- hydroxylated monoclinic HfO2(-111), with 2.3 terminal OH and 2.3 bridging OH per nm², reaction O-H* + HfCp(NMe2)3 → O-Hf(NMe2)3* + CpH (HfCp(NMe2)3 = (cyclopentadienyl)tris(dimethylamido)hafnium), 1.31 nm² cell, gas at 10 Pa: transition-state theory on optB88-vdW//r2SCAN+rVV10 (remark: r2SCAN+rVV10 missed its lab check on sticking probabilities; a lower path may exist; with estimated vibrations) log10 of the rate constant of the reaction from the adsorbed state in s⁻¹ (250 °C) 6.0